Simulation summary

CaPdAlSi2 (#119) | r²SCAN | length of lattice vector a 4.081 Å | c 10.53 Å
ZrTiAs (#139) | r²SCAN | length of lattice vector a 3.779 Å | c 14.86 Å | mass density 6.696 g/cc | avg. NN distance rNN 2.713 Å | mean nearest-neighbour (NN) distance of zirconium for a coordination number of 5 2.788 Å; vs measured: a = 3.793, c = 14.802 Å (La2Sb type)
Ac2GeI2 (#166) | rev-vdW-DF2 | length of lattice vector a 4.634 Å | c 32.90 Å
Ba2NiF6, (0001) film, about 9 Å thick (on the ordered crystal's own axes) | GGA-PBEsol | length of lattice vector a 5.692 Å | avg. NN distance rNN 2.147 Å